## NbPt3 (space group Pm-3m)
r2SCAN results
shear modulus: 89 GPa
Young's modulus: 241 GPa

## Mn3In3F11 (space group P1)
r²SCAN+U results
shear modulus: 19 GPa
Young's modulus: 50 GPa